Computed values

[DFT (r2SCAN)] Lu6O3N2 [C2/m], -1.5% biaxial strain in the (100) plane: volume = 14.0 Å^3/atom
[DFT (r2SCAN)] In4Ga2N3As3 [P3m1, No. 156], +0.75% (0001) biaxial strain: mean density of states in a window of roughly ±0.4 eV centred on E_F = 0.116 states/eV per atom, total energy per atom referenced to zero strain = 1.019 meV per atom, ⟨σ_∥⟩ (tension positive) = 1.110 GPa
[DFT-LDA] SnAsSe [Pnna, No. 52], using the GeAsSe cell parameters: computed smallest valence-to-conduction band gap at the same k-point = 1.188 eV
[DFT (PBEsol)] Mg2SnTe4 [I-42m, No. 121]: bulk modulus = 20 GPa